DFT results

| Crystal | Symmetry | Theory | Cd-site bond length averaged over the 6 nearest neighbours [Å] |
|---|---|---|---|
| Ba1 Cd1 Sr2 Te4 | P2/m | DFT-r2SCAN | 3.238 |
| Br1 Cd2 Cl5 Cs2 | Cm | DFT-r2SCAN | 2.693 |
| Cd5Se4Te | C2/m | DFT-r2SCAN | 2.888 |
| Cd2 Pb2 S1 Se1 Te2 | Pm | DFT-HSE06 | 2.950 |
| Mg3CdO4 | C2/m | DFT-r2SCAN | 2.290 |
| Au2 Cd1 F8 | C2/m | r2SCAN+rVV10 | 2.229 |
| Br2 Cd1 Cl4 Cs1 In1 | C2 | DFT-r2SCAN | 2.687 |
| Cd1 Se7 Y4 | Cm | DFT-PBEsol | 2.808 |
| Cd1 Pb1 Sn2 Te4 | P2/m | DFT-r2SCAN | 3.116 |
| Ba3 Cd2 S6 Sr1 | Cm | DFT-r2SCAN | 2.926 |
| Cd4 S1 Se2 Te1 | P2/m | DFT-r2SCAN | 2.870 |
| Cd1 Rb2 Se4 Th1 | P2/m | DFT-r2SCAN | 2.937 |